Q: What does hybrid DFT (HSE06) give for FeNb<sub>5</sub> [#65]?
A: The volume per atom is 16.5 Å³ per atom.

Q: What does DFT (PBEsol) give for InGa2AlSb4 [Pmm2]?
A: The volume per atom is 30.1 Å³ per atom.